Calculated properties

Boltzmann equation in r²SCAN run on Al2SiSe (I-42d) finished: share of the lattice thermal conductivity that is tunnelling between modes at 300 K by the Boltzmann equation in r2SCAN = 0.79 %, ratio of the best direction's lattice thermal conductivity to the worst's at 300 K by the Boltzmann equation in r2SCAN = 1.06, lattice thermal conductivity in its worst direction at 300 K by the Boltzmann equation in r2SCAN = 17.34 W/(m K), mean width of the phonons, as a share of their frequency, at 300 K by the Boltzmann equation in r2SCAN = 0.77 %, mean lattice thermal conductivity at 300 K by the Boltzmann equation in r2SCAN = 18.05 W/(m K)
Boltzmann equation in r²SCAN run on LuBiS3 (R3c, no. 161) finished: share of the lattice thermal conductivity that is tunnelling between modes at 300 K by the Boltzmann equation in r2SCAN = 9.08 %, ratio of the best direction's lattice thermal conductivity to the worst's at 300 K by the Boltzmann equation in r2SCAN = 1.19, lattice thermal conductivity in its worst direction at 300 K by the Boltzmann equation in r2SCAN = 2.26 W/(m K), mean width of the phonons, as a share of their frequency, at 300 K by the Boltzmann equation in r2SCAN = 3.87 %, mean lattice thermal conductivity in r2SCAN at 300 K = 2.4 W/(m K)
Boltzmann equation in r²SCAN run on half-Heusler TiPdSn finished: share of the lattice thermal conductivity that is tunnelling between modes at 300 K by the Boltzmann equation in r2SCAN = 0.49 %, ratio of the best direction's lattice thermal conductivity to the worst's at 300 K by the Boltzmann equation in r2SCAN = 1.00, lattice thermal conductivity in r2SCAN at 300 K in the worst direction = 14.5 W/(m K), mean width of the phonons, as a share of their frequency, at 300 K by the Boltzmann equation in r2SCAN = 0.57 %, mean lattice thermal conductivity at 300 K by the Boltzmann equation in r2SCAN = 14.55 W/(m K)
Boltzmann equation in r²SCAN run on ScAlCO (P63mc, no. 186) finished: share of the lattice thermal conductivity that is tunnelling between modes at 300 K by the Boltzmann equation in r2SCAN = 0.59 %, ratio of the best direction's lattice thermal conductivity to the worst's at 300 K by the Boltzmann equation in r2SCAN = 1.17, lattice thermal conductivity in its worst direction at 300 K by the Boltzmann equation in r2SCAN = 23.79 W/(m K), mean width of the phonons, as a share of their frequency, at 300 K by the Boltzmann equation in r2SCAN = 0.93 %, mean lattice thermal conductivity in r2SCAN at 300 K = 26.4 W/(m K)